Within r2SCAN, cubic Ca$_2$PdAu in Fm$\bar{3}$m, No. 225 is found to have a lattice constant a of 7.117 Å, a density of 7.068 g/cm³, a mean distance to the nearest neighbour of 3.082 Å, a shortest distance from Ca to its first shell of neighbours of 3.082 Å and a longest distance from Ca to its first shell of neighbours of 3.082 Å.